We ran PET-MAD-S 1.6 (machine-learned potential) on CuHg2AlSe4 (Cm) (+1% uniaxial strain along [001]) and found that its cell volume per atom is 25.5 Å^3/atom.